At the r2SCAN+rVV10 level, the etch step (*O)3Si(CH3) + HF(g) + NH3(g) → (*O)2SiF(CH3) + *OH + NH3(g) (HF breaking the Si-O back bond, with NH3 as the proton's relay) on α-cristobalite SiO₂(101) with 4.9 Si-CH₃ per nm² (1.63 nm² cell) shows a highest occupied level of the slab (before the step, relative to vacuum) of -7.32 eV, a lowest unoccupied level of the slab (before the step, relative to vacuum) of -0.65 eV, a highest occupied level of the slab (after the step, with any gaseous product gone, relative to vacuum) of -7.43 eV and a lowest unoccupied level of the slab (after the step, with any gaseous product gone, relative to vacuum) of -0.74 eV.